DFT results

r²SCAN gives an O vacancy near the interface of monoclinic HfO2(001) on amorphous SiO2 (2.2 Å into the amorphous SiO2 from interface 1, total charge 0, reaction: among the atoms of Si-Si + HCl, a step that breaks Si-Si and Cl-H and forms Hf-Cl, Hf-O, Si-Cl, Si-O and Si-H) (remark: one path at one site in one model; not checked against measurements) an EFS − EIS of -2.15 eV.
harmonic transition-state theory on optB88-vdW//rev-vdW-DF2 predicts that the reaction Ir(MeCp)(cod)* + O* → Ir(cod)* + cyclo[C(CH3)(O)CHCHCHCH]* on Ir(111) precovered with 5.0 O per nm² (1.61 nm² cell, cod: 1,5-cyclooctadiene) (remark: the same calculation in rev-vdW-DF2 missed its lab check on clean surfaces' barriers; the barrier may be too high, as the path starts above the reactants' lowest state; the path may rise further; only an estimate, as no saddle converged; may be too fast, as any rise to the separated fragments isn't counted) has a log10(kf/s⁻¹) at 200 °C, per site at unit coverages of -10.5, a log10(kf/s⁻¹) at 300 °C, per site at unit coverages of -6.4 and a log10(kf/s⁻¹) at 400 °C, per site at unit coverages of -3.5.
LAK on r²SCAN geometries predicts that GaAs:Al (F-43m, N_Al = 3.4×10²⁰ cm⁻³, 1.56% of Ga sites) (periodic array of neutral dopants, at the undoped r2SCAN lattice, no spin-orbit coupling) (remark: not checked against measurements) has a change in VBM energy due to doping, with the host atom cores as reference of -0.007 eV, a Bloch character retained by the valence band edge of 100 %, a fraction of the valence band edge state on aluminum of 0.2 %, a ΔEC on doping (host-core aligned) of 0.014 eV, a remaining spectral weight at the bottom of the conduction band of 99 % and an Al-projected weight of the conduction-band edge of 0.2 %.
r²SCAN+rVV10//rev-vdW-DF2 gives the reaction Cu(hfac)(cod)* + O* → Cu(cod)* + CF3C(O)2CHC(CF3)O* on Cu(111) (cod: 1,5-cyclooctadiene, hfac: hexafluoroacetylacetonate) (remark: the same calculation in rev-vdW-DF2 missed its lab check; the saddle is only one stage's, and another may be higher; a lower minimum lies just before the saddle; DFT didn't follow the whole path; the top lies below the separated reactants or products) a barrier height from the separately adsorbed reactants of -0.27 eV.
HSE06 predicts that the scandium-cadmium pair (Sc_Ga–Cd_Ga) in wurtzite gallium(III) nitride (charge 0, spin 1/2, about Cs symmetry, nucleus: Ga with 4 N at 1.93 to 1.95 Å, 1.95 Å from the atom with the most spin, mean of 2 alike) (remark: the isotropic part lacks core polarization) has a Fermi contact term for ⁶⁹Ga of -85.5 MHz and a dipolar hyperfine coupling T(⁶⁹Ga) (A∥ = A_iso + 2T) of 1.16 MHz.
r²SCAN+rVV10 predicts that F adsorbed on clean NiAl(110), coverage 17.3 nm⁻² (0.92 nm² cell) (remark: a rebuilt layer, which a real surface needn't reach; from a provisional projection) has an average Al-Ni back-bond ICOHP before surface modification (bonds that stay intact, surface Al that receives 3 added F) of -1.45 eV and a mean ICOHP per intact Al–Ni back bond in the modified surface, surface Al carrying 3 added F of -1.95 eV.
r²SCAN on HSE06 geometries predicts that a substitutional technetium impurity at the silicon site in β-trisilicon tetranitride (charge +2, spin 1/2, about Cs symmetry, nucleus: Tc with 4 N at 1.82 to 1.85 Å, part of the defect and with the most spin) (remark: not checked against measurements) has an e²qQ/h of ⁹⁹Tc of 14.5 MHz.
r²SCAN predicts that a substitutional nitrogen impurity at the oxygen site in rutile stannic oxide (net spin 0 μB at charge +5 and 1 μB at charge +4) (remark: it has rearranged away from the named sites; the same atoms are lower as another defect; an unsure charge correction; one charge would lose its carrier to a band) has a generalised configuration coordinate offset ΔQ between the +5 and +4 charge states of 4.10 amu^½ Å and a maximum atomic displacement between charge states +5 and +4 of 0.26 Å.